DFT results

HfAl2O5 with an amorphous structure, reaction Hf-O + HCl → Hf-Cl + H-O of one molecule with one Hf-O bond, at one 3.89 Å bond picked for a low transition state and for a low product, with the attacked Hf bonded to 6 O, and the leaving O to 1 Al and 2 Hf at angles of 64°, 67° and 134° to the bond, in the product | r²SCAN+rVV10 (remark: a learned potential made the glass; other bonds change too; the molecule falls apart with no barrier; the attacked bond doesn't fully break) | distance from the attacked Hf to the leaving O: 3.96 Å | distance from the attacked Hf to the molecule's Cl: 2.64 Å | distance from the molecule's Cl to the transferred H: 1.85 Å | distance from the leaving O to the transferred H: 0.99 Å